gas-phase ion-pair dissociation e⁻ + InCl2(PH3) → InCl(PH3)⁺ + Cl⁻ + e⁻ by PBE0-D3(BJ)//ωB97X-D3(BJ) (remark: not checked against measurements) -> thermodynamic energy threshold E_thr at 0 K 6.83 eV
gas-phase DEA channel Rh(C2H4)(CO) + e⁻ → Rh(CO)⁻ + C2H4 by r²SCAN-D4//ωB97X-D3(BJ) (remark: not checked against measurements) -> thermodynamic energy threshold E_thr at 0 K 0.21 eV
the gas-phase ion-pair formation e⁻ + SiMe2(NHtBu) → SiMe2⁻ + NHtBu⁺ (rearranged) + e⁻ by ωB97M-V//ωB97X-D3(BJ) (remark: not checked against measurements) -> thermodynamic energy threshold E_thr at 0 K 7.65 eV
gas-phase ion-pair formation e⁻ + SnCl2(OtBu) → SnCl2⁻ + OtBu⁺ (rearranged) + e⁻ by PBE0-D3(BJ)//ωB97X-D3(BJ) (remark: not checked against measurements) -> thermodynamic energy threshold E_thr at 0 K 5.67 eV
AlI⁺ + F + 2e⁻ channel in electron ionization of gaseous AlFI by r²SCAN-D4//ωB97X-D3(BJ) (remark: not checked against measurements) -> thermodynamic energy threshold E_thr at 0 K 13.47 eV
F atom elimination from SFBr upon gas-phase electron capture to leave the SBr⁻ anion by CCSD(T)//ωB97X-D3(BJ) (remark: not checked against measurements) -> thermodynamic energy threshold E_thr at 0 K 0.86 eV
gas-phase ion-pair formation e⁻ + AlMe(NH2) → Al(NH2)⁺ + CH3⁻ + e⁻ by CCSD(T)//ωB97X-D3(BJ) (remark: not checked against measurements) -> thermodynamic energy threshold E_thr at 0 K 10.05 eV
gas-phase dissociative ionization e⁻ + SbH2Ph → SbHPh + H⁺ + 2 e⁻ by B2GP-PLYP-D3(BJ)//ωB97X-D3(BJ) (remark: not checked against measurements) -> thermodynamic energy threshold E_thr at 0 K 16.24 eV
gas-phase dissociative electron attachment e⁻ + TaMe → Ta + CH3⁻ by CCSD(T)//ωB97X-D3(BJ) (remark: not checked against measurements; an atom's spin-orbit lowering may be too small) -> thermodynamic energy threshold E_thr at 0 K 2.39 eV
the gas-phase dissociative electron attachment e⁻ + SiOF(OH) → SiF(OH)⁻ + O by r²SCAN-D4//ωB97X-D3(BJ) (remark: not checked against measurements) -> thermodynamic energy threshold E_thr at 0 K 5.52 eV
gas-phase ion-pair formation e⁻ + AlCl2(NEtMe) → AlCl2⁻ + NEtMe⁺ (rearranged) + e⁻ by r²SCAN-D4//ωB97X-D3(BJ) (remark: not checked against measurements) -> thermodynamic energy threshold E_thr at 0 K 6.93 eV
dissociative electron attachment to gas-phase HfOF yielding F⁻ and HfO by CCSD(T)//ωB97X-D3(BJ) (remark: not checked against measurements) -> thermodynamic energy threshold E_thr at 0 K 2.36 eV
gas-phase dissociative electron attachment e⁻ + GaCl3(NCMe) → GaCl2(NCMe) + Cl⁻, NCMe: acetonitrile by ωB97M-V//ωB97X-D3(BJ) (remark: not checked against measurements) -> thermodynamic energy threshold E_thr at 0 K 0.84 eV
the gas-phase ion-pair formation e⁻ + SiHF2 → SiF2⁺ + H⁻ + e⁻ by ωB97M-V//ωB97X-D3(BJ) (remark: not checked against measurements) -> thermodynamic energy threshold E_thr at 0 K 11.58 eV
dissociative electron attachment to gas-phase MoCl3Br yielding Cl⁻ and MoCl2Br by ωB97M-V//ωB97X-D3(BJ) (remark: not checked against measurements) -> thermodynamic energy threshold E_thr at 0 K -0.27 eV
gas-phase dissociative ionization e⁻ + IrCp(CO) → IrCp + CO⁺ + 2 e⁻ by B2GP-PLYP-D3(BJ)//ωB97X-D3(BJ) (remark: not checked against measurements; a ground state's spin is unsure) -> thermodynamic energy threshold E_thr at 0 K 17.11 eV
gas-phase reaction e + HfF4(OH2) → HfF3(OH2) + F⁺ + 2e by r²SCAN-D4//ωB97X-D3(BJ) (remark: not checked against measurements) -> thermodynamic energy threshold E_thr at 0 K 24.47 eV
gas-phase reaction e + RuF3 → RuF2 + F⁺ + 2e by PBE0-D3(BJ)//ωB97X-D3(BJ) (remark: not checked against measurements) -> thermodynamic energy threshold E_thr at 0 K 20.60 eV
gas-phase dissociative electron attachment e⁻ + SiF(OMe) → SiF⁻ + OCH3 by CCSD(T)//ωB97X-D3(BJ) (remark: not checked against measurements) -> thermodynamic energy threshold E_thr at 0 K 4.19 eV
gas-phase ion-pair formation e⁻ + InHEt → InEt⁺ + H⁻ + e⁻ by PBE0-D3(BJ)//ωB97X-D3(BJ) (remark: not checked against measurements) -> thermodynamic energy threshold E_thr at 0 K 7.68 eV
the gas-phase dissociative ionization e⁻ + hfac → CF3C(O)CHCO⁺ + CF3 + 2 e⁻, parent molecule: the neutral radical of the hexafluoroacetylacetonato ligand by PBE0-D3(BJ)//ωB97X-D3(BJ) (remark: not checked against measurements) -> thermodynamic energy threshold E_thr at 0 K 11.14 eV
the gas-phase ion-pair formation e⁻ + GeClI → GeI⁺ + Cl⁻ + e⁻ by ωB97M-V//ωB97X-D3(BJ) (remark: not checked against measurements) -> thermodynamic energy threshold E_thr at 0 K 7.55 eV
fragmentation of gaseous V(SH)2 into V(SH) and SH⁻ upon electron capture by r²SCAN-D4//ωB97X-D3(BJ) (remark: not checked against measurements) -> thermodynamic energy threshold E_thr at 0 K 1.12 eV
gas-phase dissociative electron attachment e⁻ + SiMeBr → SiBr + CH3⁻ by CCSD(T)//ωB97X-D3(BJ) (remark: not checked against measurements) -> thermodynamic energy threshold E_thr at 0 K 3.01 eV
EI fragmentation SrS + e⁻ → S⁺ + Sr + 2e⁻ in the gas phase by PBE0-D3(BJ)//ωB97X-D3(BJ) (remark: not checked against measurements) -> thermodynamic energy threshold E_thr at 0 K 14.06 eV
gas-phase dissociative ionization e⁻ + AcOMe → CH3OCO + CH3⁺ + 2 e⁻, parent molecule: methyl acetate by r²SCAN-D4//ωB97X-D3(BJ) -> thermodynamic energy threshold E_thr at 0 K 13.88 eV
gas-phase dissociative electron attachment e⁻ + Si(NMe2)(OEt) → Si(NMe2) + OEt⁻ by r²SCAN-D4//ωB97X-D3(BJ) (remark: not checked against measurements) -> thermodynamic energy threshold E_thr at 0 K 2.79 eV
the gas-phase dissociative electron attachment e⁻ + Ir(acac)(CO) → Ir(CO) + acac⁻, acac: acetylacetonato by B2GP-PLYP-D3(BJ)//ωB97X-D3(BJ) (remark: not checked against measurements) -> thermodynamic energy threshold E_thr at 0 K 0.89 eV
the gas-phase dissociative ionization e⁻ + MoOCl(NMe2) → MoOCl⁺ + NMe2 + 2 e⁻ by ωB97M-V//ωB97X-D3(BJ) (remark: not checked against measurements; a ground state's spin is unsure) -> thermodynamic energy threshold E_thr at 0 K 11.57 eV
the gas-phase dissociative ionization e⁻ + Co(CO)2(NO)(OH2) → Co(CO)(NO)(OH2)⁺ + CO + 2 e⁻ by r²SCAN-D4//ωB97X-D3(BJ) (remark: not checked against measurements) -> thermodynamic energy threshold E_thr at 0 K 8.63 eV
gas-phase dissociative electron attachment e⁻ + Zr(MeCp)Me(OMe) → Zr(MeCp)(OMe) + CH3⁻ by B2GP-PLYP-D3(BJ)//ωB97X-D3(BJ) (remark: not checked against measurements) -> thermodynamic energy threshold E_thr at 0 K 3.04 eV
gas-phase dissociative ionization e⁻ + GaMe(NMe2)2 → GaMe(NMe2) + NMe2⁺ + 2 e⁻ by r²SCAN-D4//ωB97X-D3(BJ) (remark: not checked against measurements; a ground state's spin is unsure; the ion is taken intact, though it has a lower isomer) -> thermodynamic energy threshold E_thr at 0 K 11.53 eV